Calculated properties

1. Ta$_{5}$Os$_{3}$B$_{4}$ (Pmmm, no. 47): DFT-PBE net magnetization 0.00 μ_B/atom
2. RhTaO$_{4}$ (I4$_{1}$md, no. 109): DFT-PBE V/N 11.5 Å³ per atom